Calculated properties

The recoil ejection of Si from the surface of bare NiSi(010), in the setting Pnma, whose b is the shortest axis (kick along the outward normal to the Si atom, which has 4 Si-Ni and 1 Si-Si bonds to the surface and lies 0.01 Å below the highest atom, 1.13 nm² cell at 0 K) was studied in r2SCAN, where its mean Si-Ni bond length between it and the substrate before the kick equals 2.33 Å, its length of its Si-Si bond to the surface (before the kick) equals 2.46 Å, its initial Bader charge of the Si recoil atom equals 0.30 e, its average Bader charge on the bonded Ni neighbours prior to recoil equals -0.44 e and its average Bader charge on the bonded Si neighbours prior to recoil equals 0.50 e.